{"compound": "Si dangling bond (backed by three C) with N in place of the Si near the interface of SiO2 on the polar faces of 4H-SiC (model 2)", "system": "0.8 Å into the 4H-SiC from interface 1, the Si face, (0001), of 4H-SiC against SiO2", "method": "hybrid DFT (HSE06)", "remark": "one site in one model; shallow levels aren't counted", "thermodynamically stable charge state with E_F at the 4H-SiC valence band maximum [e]": 1, "stable defect charge in the n-type limit (E_F = E_CBM) of 4H-SiC [e]": 0.00}